compound; symmetry; case; method; result
La4W6O23Te; P1; -; DFT-HSE06; magnetic moment 0.0 μ_B/atom
K2NiF4-type barium orthoplumbate; -; (001)-oriented surface, slab: large; the study of adsorption in HSE06 (starting from r²SCAN's structures); HSE06 adsorption energy of CO -0.67 eV
Li4La2BeSiO8; P-42m; -; DFT-HSE06; cell volume per atom 11 Å^3/atom
CaSc2Pt3; P4/mmm; -; DFT-r2SCAN; ΔH_f -1.2 eV/atom
Ca10(CO3)(PO4)6; P1; -; r²SCAN+U, at the ground state's structure; Ce(III) 5d level depth below E_C (est.) 1.60 eV
Ti7WN8; Fm-3m; -; DFT-r2SCAN; cell volume per atom 10 Å^3/atom
CdHSF; Pmn21; -; evGW0; calculated energy band gap 3.5 eV
BaGe3; P63/mmc; -; r²SCAN+rVV10; cell volume per atom 26 Å^3/atom
Ti6Pd16Si7; Fm-3m; -; DFT-r2SCAN; bulk modulus B 191 GPa
Rb2MgSnSe4; I-42m; -; DFT-HSE06; calculated minimum direct band gap 2.95 eV
sodium molybdate; Fd-3m; -; r²SCAN+U+rVV10; "Wulff-averaged surface energy 0.71 J m⁻²; particle flatness (Wulff model) 1; elongation of the crystal's equilibrium form 1; sphericity of the equilibrium crystal shape 0.94; E_f of a 5 nm nanoparticle -2.067 eV/atom"
HgZn3Te4; I-42m; -; r²SCAN+rVV10; "density ρ 6.36 g/cc; decomposition energy (negative if stable) 5 meV atom⁻¹; cohesive energy per atom 2.41 eV/atom"
AlSiNTe2; P3m1; -; r²SCAN+rVV10; bulk modulus B 30 GPa
KTl3MnV2TeO12; P1; -; DFT-HSE06; calculated energy band gap 2.6 eV
YNbC2; Pnma; -; DFT-r2SCAN; magnetic moment 0.0 μ_B/atom
LiCaAlN2; Pmc21; -; DFT-r2SCAN; bulk modulus B 112 GPa